Computed values

monoclinic HfO2 (P21/c), Sn on Hf's site next to Ta on Hf's site, in its lowest form at each charge / r2SCAN meta-GGA (remark: not checked against measurements) / relaxation volume of the defect with charge +1, electron chemical potential at the VBM -3.0 Å³ / charge-state +1 relaxation volume, Fermi level pinned to the conduction band edge -2.1 Å³ / ∂E^f/∂ε_biax, (001) plane, tensile ε > 0, q = +1, EF = VBM 125 meV/% / formation energy strain slope, uniaxial tension ∥ [100], q = +1, EF − E_VBM = 0 57 meV/%
wurtzite AlN, Zr_{Al}-Sc_{Al} complex, lowest-energy configuration for each charge state / DD-r2SCAN (remark: not checked against measurements) / relaxation volume of the defect with charge +1, electron chemical potential at the VBM 15.3 Å³ / charge-state +1 relaxation volume, Fermi level pinned to the conduction band edge 22.3 Å³ / ∂E^f/∂ε_biax, (001) plane, tensile ε > 0, q = +1, EF = VBM -340 meV/% / lowest slope of formation energy vs. tensile strain among defect orientations, uniaxial stress along [100], charge +1, Fermi level at the valence band maximum -127 meV/% / formation energy change per unit tensile strain under [100] uniaxial stress, highest value over orientations, q = +1, EF at the valence band maximum -118 meV/%
wurtzite GaN (P6_3mc), F_{i}-Be_{Ga} complex, lowest-energy configuration for each charge state / HSE06 hybrid DFT (remark: the pair may not be bound; not checked against measurements) / relaxation volume of the defect with charge -2, electron chemical potential at the VBM 5.7 Å³ / charge-state -2 relaxation volume, Fermi level pinned to the conduction band edge -6.5 Å³ / ∂E^f/∂ε_biax, (001) plane, tensile ε > 0, q = -2, EF = VBM 72 meV/% / lowest slope of formation energy vs. tensile strain among defect orientations, uniaxial stress along [100], charge -2, Fermi level at the valence band maximum 12 meV/% / formation energy change per unit tensile strain under [100] uniaxial stress, highest value over orientations, q = -2, EF at the valence band maximum 31 meV/%
alpha-Al2O3 (R-3c), Zr_{Al}-Ca_{Al} complex, lowest-energy configuration for each charge state / r2SCAN meta-GGA (remark: not checked against measurements) / relaxation volume of the defect with charge -1, electron chemical potential at the VBM 25.2 Å³ / charge-state -1 relaxation volume, Fermi level pinned to the conduction band edge 17.2 Å³
zinc-blende GaP (F-43m), O_{P}-Mg_{Ga} complex, lowest-energy configuration for each charge state / r2SCAN meta-GGA (remark: not checked against measurements) / relaxation volume of the defect with charge -2, electron chemical potential at the VBM -8.9 Å³ / charge-state -2 relaxation volume, Fermi level pinned to the conduction band edge -2.7 Å³ / min. slope of formation energy vs. (001) biaxial tensile strain across orientational variants of the defect, q = -2, EF = VBM 14 meV/% / maximum dE_f/dε over defect orientations for biaxial tensile strain in the (001) plane, q = -2, EF at the VBM 138 meV/% / lowest slope of formation energy vs. tensile strain among defect orientations, uniaxial stress along [110], charge -2, Fermi level at the valence band maximum -43 meV/% / formation energy change per unit tensile strain under [110] uniaxial stress, highest value over orientations, q = -2, EF at the valence band maximum 86 meV/%
monoclinic Ga2O3, N_{O}-Hf_{Ga} complex, lowest-energy configuration for each charge state / HSE06 hybrid DFT (remark: not checked against measurements) / relaxation volume in charge state 0 10.5 Å³ / formation energy sensitivity to equibiaxial tensile strain in the (001) plane for the defect with charge 0, ∂E_form/∂ε -177 meV/% / slope of defect formation energy vs. axial tensile strain, uniaxial stress in the [100] direction, q = 0 -42 meV/%
HfSiO4 (I41/amd), N on O's site next to Ti on Hf's site, in its lowest form at each charge / HSE06 hybrid DFT (remark: not checked against measurements) / relaxation volume of the defect with charge +1, electron chemical potential at the VBM -3.2 Å³ / charge-state +1 relaxation volume, Fermi level pinned to the conduction band edge 0.8 Å³ / ∂E^f/∂ε_biax, (001) plane, tensile ε > 0, q = +1, EF = VBM 115 meV/% / lowest slope of formation energy vs. tensile strain among defect orientations, uniaxial stress along [100], charge +1, Fermi level at the valence band maximum 39 meV/% / formation energy change per unit tensile strain under [100] uniaxial stress, highest value over orientations, q = +1, EF at the valence band maximum 70 meV/%
alpha-quartz SiO2 (P3221), Zr on Si's site next to interstitial Na, in its lowest form at each charge / HSE06 hybrid DFT (remark: not checked against measurements) / relaxation volume of the defect with charge +1, electron chemical potential at the VBM 35.2 Å³ / charge-state +1 relaxation volume, Fermi level pinned to the conduction band edge 52.0 Å³ / ∂E^f/∂ε_biax, (001) plane, tensile ε > 0, q = +1, EF = VBM -161 meV/% / lowest slope of formation energy vs. tensile strain among defect orientations, uniaxial stress along [100], charge +1, Fermi level at the valence band maximum -131 meV/% / formation energy change per unit tensile strain under [100] uniaxial stress, highest value over orientations, q = +1, EF at the valence band maximum -15 meV/%
Si2N2O (Cmc2_1), As_{i}, ground-state configuration along the migration path / r2SCAN meta-GGA (remark: a rival form or path lies close; not checked against measurements) / relaxation volume of the defect with charge +1, electron chemical potential at the VBM 7.7 Å³ / charge-state +1 relaxation volume, Fermi level pinned to the conduction band edge 18.4 Å³
4H-SiC, N_{C}-Al_{Si} complex, lowest-energy configuration for each charge state / HSE06 hybrid DFT (remark: not checked against measurements) / relaxation volume in charge state 0 0.5 Å³ / formation energy sensitivity to equibiaxial tensile strain in the (001) plane for the defect with charge 0, ∂E_form/∂ε -23 meV/% / strain derivative of the defect formation energy for uniaxial stress along [100] (tensile strain positive), charge state 0, minimum over defect orientations -11 meV/% / highest slope of formation energy vs. tensile strain among defect orientations, uniaxial stress along [100], charge 0 -5 meV/%
hexagonal La2O3 (P-3m1), Va_{O}-Hf_{La} complex, lowest-energy configuration for each charge state / r2SCAN meta-GGA (remark: not checked against measurements) / relaxation volume of the defect with charge +1, electron chemical potential at the VBM -3.4 Å³ / charge-state +1 relaxation volume, Fermi level pinned to the conduction band edge -3.1 Å³ / ∂E^f/∂ε_biax, (001) plane, tensile ε > 0, q = +1, EF = VBM 103 meV/% / lowest slope of formation energy vs. tensile strain among defect orientations, uniaxial stress along [100], charge +1, Fermi level at the valence band maximum -6 meV/% / formation energy change per unit tensile strain under [100] uniaxial stress, highest value over orientations, q = +1, EF at the valence band maximum 56 meV/%
OsAl (Pm-3m), Va_{Os} migration, diffusion of a constituent element / r2SCAN meta-GGA / ΔV_rel (ground state) -1.9 Å³ / relaxation volume ΔV_rel at the transition state 2.0 Å³
cubic Y2O3, Va_{O}-Zr_{Y} complex, lowest-energy configuration for each charge state / HSEsol (remark: not checked against measurements) / relaxation volume of the defect with charge +1, electron chemical potential at the VBM -5.4 Å³ / charge-state +1 relaxation volume, Fermi level pinned to the conduction band edge -1.0 Å³ / min. slope of formation energy vs. (001) biaxial tensile strain across orientational variants of the defect, q = +1, EF = VBM 50 meV/% / maximum dE_f/dε over defect orientations for biaxial tensile strain in the (001) plane, q = +1, EF at the VBM 57 meV/% / lowest slope of formation energy vs. tensile strain among defect orientations, uniaxial stress along [110], charge +1, Fermi level at the valence band maximum 2 meV/% / formation energy change per unit tensile strain under [110] uniaxial stress, highest value over orientations, q = +1, EF at the valence band maximum 38 meV/%
Si-I, F_{i}-Zn_{Si} complex, lowest-energy configuration for each charge state / r2SCAN meta-GGA (remark: the spin is unsure) / relaxation volume of the defect with charge +1, electron chemical potential at the VBM 15.6 Å³ / charge-state +1 relaxation volume, Fermi level pinned to the conduction band edge 12.8 Å³ / ∂E^f/∂ε_biax, (001) plane, tensile ε > 0, q = +1, EF = VBM -119 meV/% / lowest slope of formation energy vs. tensile strain among defect orientations, uniaxial stress along [110], charge +1, Fermi level at the valence band maximum -103 meV/% / formation energy change per unit tensile strain under [110] uniaxial stress, highest value over orientations, q = +1, EF at the valence band maximum -9 meV/%
zinc-blende GaAs, Fe_{Ga}, lowest-energy configuration for each charge state / r2SCAN meta-GGA / relaxation volume of the defect with charge -1, electron chemical potential at the VBM -1.2 Å³ / charge-state -1 relaxation volume, Fermi level pinned to the conduction band edge -18.9 Å³ / ∂E^f/∂ε_biax, (001) plane, tensile ε > 0, q = -1, EF = VBM 6 meV/% / formation energy strain slope, uniaxial tension ∥ [110], q = -1, EF − E_VBM = 0 3 meV/%
rhombohedral LaAlO3, H_{i}-Mg_{Al} complex, lowest-energy configuration for each charge state / DD-r2SCAN (remark: rough, as the host's stress is far from linear; not checked against measurements) / relaxation volume in charge state 0 9.7 Å³ / formation energy sensitivity to equibiaxial tensile strain in the (001) plane for the defect with charge 0, ∂E_form/∂ε -238 meV/% / strain derivative of the defect formation energy for uniaxial stress along [100] (tensile strain positive), charge state 0, minimum over defect orientations -87 meV/% / highest slope of formation energy vs. tensile strain among defect orientations, uniaxial stress along [100], charge 0 2 meV/%